Crystal & Space group & Functional & Result \\
\hline
KUS3 & P6_3/mmc, No. 194 & DFT-r2SCAN & theoretical EP at the smallest direct gap 0.00 eV \\
Ba3CdTe5 & P6_3/m, No. 176 & r²SCAN+rVV10 & theoretical EP at the smallest direct gap 0.23 eV \\
Ca2Hf5O12 & P-1 & DFT-r2SCAN & theoretical EP at the smallest direct gap 0.11 eV \\
RbAu & Fm-3m, No. 225 & DFT-r2SCAN & theoretical EP at the smallest direct gap 3.88 eV \\
zinc-blende BAs & - & DFT-r2SCAN & theoretical EP at the smallest direct gap 12.80 eV \\
GeS & R-3m, No. 166 & r²SCAN+D4 & theoretical EP at the smallest direct gap 0.19 eV \\
MnSnO3 & Pnma & r²SCAN+U & theoretical EP at the smallest direct gap 0.00 eV; theoretical blueshift of the optical absorption onset from the electronic band gap 0.80 eV; birefringence value (Δn) at λ = 589 nm 0.023; 589 nm refractive index 2.19 \\
Hg2MoO4 & P2/c, No. 13 & DFT-r2SCAN & theoretical EP at the smallest direct gap 1.41 eV \\